W replacing Hf (WHf) in monoclinic hafnia (P2_1/c, No. 14) (charge -2, spin 1, about C1 symmetry, nucleus: Hf with 7 O at 2.01 to 2.27 Å, 3.19 Å from the atom with the most spin) was studied in DD-PBE0 on HSE06 geometries (remark: hardly checked against measurements for such a metal; this charge is never the stable one; the isotropic part lacks core polarization), where its isotropic ¹⁷⁷Hf hyperfine coupling a equals 10.8 MHz and its axial ¹⁷⁷Hf hyperfine coupling b (A∥ = a + 2b) equals 0.28 MHz.

Within r2SCAN on HSE06 geometries, the O self-interstitial (O_i) in HZO (Pc, No. 7) (polar orthorhombic phase, Hf and Zr in alternate (001) planes, charge +1, spin 1/2, about C1 symmetry, nucleus: Hf with 7 O at 2.04 to 2.22 Å, 2.14 Å from the atom with the most spin) (remark: this charge is never the stable one; the isotropic part lacks core polarization) is found to have an isotropic ¹⁷⁷Hf hyperfine coupling a of -4.42 MHz and an axial ¹⁷⁷Hf hyperfine coupling b (A∥ = a + 2b) of 0.60 MHz.